DFT results

At the r²SCAN on rescaled RPBE geometries level, a boron interstitial (Bᵢ) in cubic cobalt metal (space group Fm3̄m, no. 225) (ferromagnetic, most stable site, B next to 6 Co, B taken from α-rhombohedral B) (remark: the same calculation in RPBE missed its lab check on heats of solution; this functional tends to overestimate metals' moments) shows a dissolution energy neglecting zero-point vibrations of 1.32 eV.

At the RPBE on r²SCAN geometries level, lanthanum incorporated on the aluminum sublattice (LaAl) in tetragonal titanium trialuminide (space group I4/mmm, no. 139) (the lowest of the inequivalent sites, rich limits set by the pure elements or spontaneous vacancies, ignoring other compounds) (remark: not checked against measurements) shows a La impurity formation energy in the Ti-rich limit, referenced to bulk La of 1.77 eV and a La impurity formation energy in the Al-rich limit, referenced to bulk La of 2.29 eV.

At the r²SCAN on r²SCAN+rVV10 geometries level, one H2 molecule in a-SiN:H ([H] = 20 at.%, cell composition Si₄₄N₆₂H₂₆) (at one cell's lowest site, centred 2.26 Å from the nearest atom of the undisturbed glass, closest contact H to H 2.25 Å) (remark: not checked against measurements; the glass is a bond-switching model) shows a dissolution energy (referenced to the free gas, negative if favorable) of -0.07 eV.

According to PBEsol on r²SCAN geometries, interstitial Co in ZrN (space group Fm-3m) (remark: not checked against measurements) has a dissolution energy of Co, referenced to bulk Co of 5.80 eV.